MgBi2O6 (space group P42/mnm), Na substituting for Bi, 1 in 8; vdW-DF2; total spin magnetic moment of the cell: 3.994 μB; largest on-site spin moment: 0.548 μB
GaSH (space group P1, triclinic), As at the S position (site 1 of 2), 1 of 8 replaced; r2SCAN+rVV10 (remark: doubtful: the cell isn't fully relaxed); total spin magnetic moment of the cell: 1 μB; largest on-site spin moment: 0.249 μB
Sn₂F₃Cl (space group P2₁3, cubic), S at the Cl position, 1 of 4 replaced; DFT-PBEsol (remark: doubtful); total spin magnetic moment of the cell: 0.360 μB; largest on-site spin moment: 0.154 μB
K2HF (space group P4/mmm), Ba substituting for K (next to 4 F and 2 H), 1 in 16; r2SCAN+D3(BJ) (remark: doubtful); total spin magnetic moment of the cell: 0.997 μB